Formula, Space group, System, Functional, Remark, Principal ¹⁷O hyperfine value (smallest in size) [MHz], Principal ¹⁷O hyperfine value (middle in size) [MHz], Principal ¹⁷O hyperfine value (largest in size) [MHz], Core-polarization part of the isotropic ¹⁷O hyperfine coupling [MHz]
m-ZrO2, -, "Ga–Si complex (Ga(Zr)–Si(Zr)), charge 0, spin 1/2, about C1 symmetry, nucleus: O with 1 Si at 1.66 Å and 2 Zr at 2.22 to 2.80 Å, 2.13 Å from the atom with the most spin", HSE06, "a lower, rearranged state exists", -9.44, -10.9, -199, 53.4
monoclinic HfO2, P21/c, "Sr on Hf's site next to interstitial Li, charge 0, spin 1/2, about C1 symmetry, nucleus: O with 1 O at 2.11 Å and 4 Hf at 2.17 to 2.70 Å, with the most spin", HSE06, this charge is never the stable one, 8.05, 9.49, -256, 75.9
α-Al2O3, R-3c, "Au substituting for Al, charge +1, spin 1/2, about C1 symmetry, nucleus: O with 3 Al at 1.87 to 2.02 Å and 1 Au at 1.98 Å, 1.98 Å from the atom with the most spin", HSE06, -, -6.49, -6.54, -23.6, 4.00
rutile TiO2, P4_2/mnm, "Mg–H complex (Mg(Ti)–H(i)), charge 0, spin 1/2, about C1 symmetry, nucleus: O with 1 Mg at 2.09 Å and 2 Ti at 2.09 Å, with the most spin", HSE06, this charge is never the stable one, 81.3, 82.7, -310, 112
HfZrO4, Pc, "Sr on Hf's site next to W on Hf's site, polar orthorhombic phase, Hf and Zr in alternate (001) planes, charge -2, spin 1, about C1 symmetry, nucleus: O with 1 Zr at 1.97 Å, 1 W at 2.00 Å and 1 Sr at 2.26 Å, 2.0 Å from the atom with the most spin", HSE06, -, -0.28, 5.27, -6.11, 2.83
beta-Ga2O3, C2/m, "Fe–Zr complex (Fe(Ga)–Zr(Ga)), charge +1, spin 5/2, on the Ga site with 6 O at a mean 2.00 Å and the Ga site with 6 O at a mean 2.00 Å, about C1 symmetry, nucleus: O with 3 Ga at 1.87 to 2.09 Å and 1 Fe at 2.05 Å, 2.05 Å from the atom with the most spin", HSE06, -, -7.64, -7.86, -16.5, 2.38
MgO, Fm-3m, "B–Ga complex (B(Mg)–Ga(Mg)), charge +1, spin 1/2, about Cs symmetry, nucleus: O with 6 Mg at 2.09 to 2.12 Å, 2.99 Å from the atom with the most spin", HSE06, this charge is never the stable one, -7.23, -7.23, -8.30, -0.15
argutite (GeO2), -, "Tc substituting for Ge, charge 0, spin 3/2, about D2h symmetry, nucleus: O with 3 Ge at 1.87 to 1.92 Å, 3.46 Å from the atom with the most spin, mean of 4 alike", HSE06, -, -1.42, -1.60, -2.40, 0.18
alpha-quartz SiO2, P3_221, "Hf–N complex (Hf(Si)–N(O)), charge +2, spin 1/2, about C1 symmetry, nucleus: O with 1 N at 1.32 Å and 1 Si at 1.74 Å, 1.32 Å from the atom with the most spin", HSE06, -, 17.7, 21.2, -139, 42.5